First-principles data

[HSE06, of the electrons alone, at long wavelengths] trigonal B2CaMgO6Rb2 in P-3m1: birefringence = 0.058, n = 1.675
[r2SCAN, of the electrons alone, at long wavelengths] trigonal Pb3Se2Te in P-3m1: birefringence = 0.045, n = 4.412
[r2SCAN, of the electrons alone, at long wavelengths] ZnIn2Te4 in I-4: birefringence = 0.030, n = 2.956
[HSE06, of the electrons alone, at long wavelengths] LiIn(CO3)2 in R-3: birefringence = 0.225, n = 1.688
[r2SCAN, of the electrons alone, at long wavelengths] rhombohedral Bi2GeSe3Te in R3m: birefringence = 1.102, n = 4.659
[r2SCAN, of the electrons alone] HgPO2F2 in P-1: birefringence = 0.284, n = 1.687
[r2SCAN, of the electrons alone, at long wavelengths] BiTeO3F in P21: birefringence = 0.075, n = 2.111
[r2SCAN, of the electrons alone, at long wavelengths] rhombohedral HgK4Sb2 in R-3m: birefringence = 0.555, n = 2.220